Calculated properties

Al(CH3)3 adsorbed on Ru(10-11) by detailed balance with unit sticking on RPBE//rev-vdW-DF2 (remark: the same calculation in rev-vdW-DF2 missed its lab check on binding energies; some starts fell apart, so it may be short-lived) => log10 k$_{des}$(200 °C) in s⁻¹ 7.3, log10 k$_{des}$(300 °C) in s⁻¹ 9.1, log10 k$_{des}$(400 °C) in s⁻¹ 10.4
PF$_{3}$ adsorbate on Rh(111) by detailed balance with unit sticking on optB88-vdW//rev-vdW-DF2 (remark: the same calculation in rev-vdW-DF2 missed its lab check on binding energies) => log10 k$_{des}$(200 °C) in s⁻¹ -1.8, log10 k$_{des}$(300 °C) in s⁻¹ 1.4, log10 k$_{des}$(400 °C) in s⁻¹ 3.6
TaF$_{5}$ adsorbed on the (110) facet of Al$_{3}$Ta with Al as the terminating layer by detailed balance with unit sticking on r2SCAN+rVV10//rev-vdW-DF2 (remark: the same calculation in rev-vdW-DF2 missed its lab check on binding energies) => log10 k$_{des}$(200 °C) in s⁻¹ -8.5, log10 k$_{des}$(300 °C) in s⁻¹ -3.9, log10 k$_{des}$(400 °C) in s⁻¹ -0.7
cyclo-CH$_{2}$CH$_{2}$CH$_{2}$CH$_{2}$CH$_{2}$CH$_{2}$ adsorbed on Mo(110) by detailed balance with unit sticking on r2SCAN+rVV10//rev-vdW-DF2 (remark: the same calculation in rev-vdW-DF2 missed its lab check on binding energies) => log10 k$_{des}$(200 °C) in s⁻¹ 7.3, log10 k$_{des}$(300 °C) in s⁻¹ 8.6, log10 k$_{des}$(400 °C) in s⁻¹ 9.5
SiCl$_{3}$OH(ads) on Si-terminated MoSi$_{2}$(112), tetragonal phase by detailed balance with unit sticking on optB88-vdW//rev-vdW-DF2 (remark: the same calculation in rev-vdW-DF2 missed its lab check on binding energies) => log10 k$_{des}$(200 °C) in s⁻¹ 10.7, log10 k$_{des}$(300 °C) in s⁻¹ 11.7, log10 k$_{des}$(400 °C) in s⁻¹ 12.4
surface-bound CH$_{2}$CCHCCH on aluminum-terminated θ-CuAl$_{2}$(001) by detailed balance with unit sticking on RPBE//rev-vdW-DF2 (remark: the same calculation in rev-vdW-DF2 missed its lab check on binding energies) => log10 k$_{des}$(200 °C) in s⁻¹ -5.2, log10 k$_{des}$(300 °C) in s⁻¹ -0.8, log10 k$_{des}$(400 °C) in s⁻¹ 2.3
AlI$_{3}$ adsorbed on the Al/Ni-terminated NiAl(110) surface by detailed balance with unit sticking on r2SCAN+rVV10//rev-vdW-DF2 (remark: the same calculation in rev-vdW-DF2 missed its lab check on binding energies) => log10 k$_{des}$(200 °C) in s⁻¹ -5.9, log10 k$_{des}$(300 °C) in s⁻¹ -2.0, log10 k$_{des}$(400 °C) in s⁻¹ 0.7
Si-terminated C49-TiSi$_{2}$(021) slab (cell edges a < c < b) with adsorbed C$_{2}$H$_{2}$ by detailed balance with unit sticking on rev-vdW-DF2 (remark: this method missed its lab check on binding energies) => log10 k$_{des}$(200 °C) in s⁻¹ -7.8, log10 k$_{des}$(300 °C) in s⁻¹ -3.4, log10 k$_{des}$(400 °C) in s⁻¹ -0.4
WOCl adsorbed on W(110) by detailed balance with unit sticking on RPBE//rev-vdW-DF2 (remark: the same calculation in rev-vdW-DF2 missed its lab check on binding energies) => log10 k$_{des}$(200 °C) in s⁻¹ -37.1, log10 k$_{des}$(300 °C) in s⁻¹ -27.4, log10 k$_{des}$(400 °C) in s⁻¹ -20.6
SiI3OC(CH3)(CHC(CH3)(O)) adsorbed on Co/Si-terminated CoSi(100) by detailed balance with unit sticking on r2SCAN+rVV10//rev-vdW-DF2 (remark: the same calculation in rev-vdW-DF2 missed its lab check on binding energies; a lower, chelated state may have been missed; the slab's lower magnetic state isn't used) => log10 k$_{des}$(200 °C) in s⁻¹ -11.7, log10 k$_{des}$(300 °C) in s⁻¹ -6.1, log10 k$_{des}$(400 °C) in s⁻¹ -2.3
HMe-amd adsorbed on Ir(111), HMe-amd: N,N'-dimethylacetamidine by detailed balance with unit sticking on r2SCAN+rVV10//rev-vdW-DF2 (remark: the same calculation in rev-vdW-DF2 missed its lab check on binding energies) => log10 k$_{des}$(200 °C) in s⁻¹ -6.9, log10 k$_{des}$(300 °C) in s⁻¹ -2.1, log10 k$_{des}$(400 °C) in s⁻¹ 1.2
SiCl$_{3}$CH$_{3}$ on Ni-terminated δ-Ni$_{2}$Si(100), indexed with b < a < c by detailed balance with unit sticking on rev-vdW-DF2 (remark: this method missed its lab check on binding energies) => log10 k$_{des}$(200 °C) in s⁻¹ 6.1, log10 k$_{des}$(300 °C) in s⁻¹ 7.9, log10 k$_{des}$(400 °C) in s⁻¹ 9.1
AlCl adsorbed on Ni(111) by detailed balance with unit sticking on rev-vdW-DF2 (remark: this method missed its lab check on binding energies) => log10 k$_{des}$(200 °C) in s⁻¹ -14.9, log10 k$_{des}$(300 °C) in s⁻¹ -9.7, log10 k$_{des}$(400 °C) in s⁻¹ -5.9
CH3C(CH3)O adsorbed on Cu(111) by detailed balance with unit sticking on optB88-vdW//rev-vdW-DF2 (remark: the same calculation in rev-vdW-DF2 missed its lab check on binding energies) => log10 k$_{des}$(200 °C) in s⁻¹ 11.4, log10 k$_{des}$(300 °C) in s⁻¹ 12.1, log10 k$_{des}$(400 °C) in s⁻¹ 12.7